First-principles data

* magnesium titanium indium nitride MgTi4InN2 (P-6m2, hexagonal): GGA-PBEsol K0 127 GPa
* scandium aluminum oxide ScAlO3 (R3c, rhombohedral): GGA-PBEsol K0 190 GPa; vs measured: ScAlO3 (orthorhombic perovskite, Pnma): bulk modulus = 218 GPa (298 K)
* GeMg6O8 (Fm-3m, cubic): GGA-PBEsol K0 142 GPa
* Al4As3Ga2N3 (Cm, monoclinic): PET-MAD-S 1.6 (machine-learned potential) K0 99 GPa
* CoAlSi (P21/m): HSE06 hybrid DFT K0 159 GPa
* Mo3S5Te (Cm): r2SCAN+D3(BJ) K0 52 GPa
* LaAu2AgZn2 (P-3m1): MACE-MPA-0 (machine-learned potential) K0 70 GPa
* Hf3TiC2N2 (Cmmm): GGA-PBEsol K0 263 GPa
* SrMgZnGa2 (I-4m2): GGA-PBEsol K0 51 GPa
* Al7N3Sb4 (R3): PET-OMat-S (machine-learned potential) K0 81 GPa
* vanadium tungsten niobium carbide VWNbC3 (Imm2, orthorhombic): PET-OMat-S (machine-learned potential) K0 301 GPa
* lanthanum platinum arsenide LaPtAs (P-6m2, hexagonal): vdW-DF2 K0 82 GPa
* SrSi2 (P63/mmc): PET-OMat-S (machine-learned potential) K0 52 GPa; vs measured: SrSi2 (SrSi2 type, P4332): bulk modulus = 50.3 GPa
* Nb-Rh compound Nb3Rh (Pm-3n, cubic): r2SCAN meta-GGA K0 214 GPa
* BeHg2Se2Te (Imm2, orthorhombic): GGA-PBEsol K0 54 GPa
* C2CrMoTiV (P4mm, tetragonal): HSEsol K0 290 GPa
* ordered In0.5Ga0.5Se (Pmn21, orthorhombic): DFT-LDA K0 41 GPa
* GeO8Zr3 (P-43m, cubic): MACE-MPA-0 (machine-learned potential) K0 230 GPa
* yttrium aluminum gallium nitride Y6AlGaN2 (Fm-3m, cubic): PET-OMat-S (machine-learned potential) K0 86 GPa
* NiAu2Zn3 (P4/mmm): SevenNet-0 (machine-learned potential) K0 121 GPa
* Ag2ScGaSSe3 (P1): PET-OMAD-S (machine-learned potential) K0 55 GPa
* KCaIrH6 (F-43m): N12 K0 39 GPa
* Al-La-Sn compound AlLaSn (I4/mmm, tetragonal): SevenNet-0 (machine-learned potential) K0 64 GPa
* Zr4Ta4Se3S (I4mm): rVV10 K0 80 GPa
* iron copper sulfide FeCuS (P4/nmm, tetragonal): HSE06 hybrid DFT K0 50 GPa
* LiYS2 (I-42d): PET-OMat-S (machine-learned potential) K0 32 GPa
* HfPt2Se3Te3 (P3m1, trigonal): rVV10 K0 44 GPa
* Pt2CuAl3 (P-3m1): PET-OMat-S (machine-learned potential) K0 150 GPa
* magnesium niobium oxide MgNb2O6 (C2/m, monoclinic): MACE-MPA-0 (machine-learned potential) K0 101 GPa
* yttrium scandium indium nitride Y3Sc2InN6 (Cmmm, orthorhombic): r2SCAN meta-GGA K0 178 GPa
* Ta-Ir-Cu compound TaIrCu (Cmcm, orthorhombic): PET-OMAD-S (machine-learned potential) K0 241 GPa
* WNbSiGe (Pmm2): PET-OMAD-S (machine-learned potential) K0 185 GPa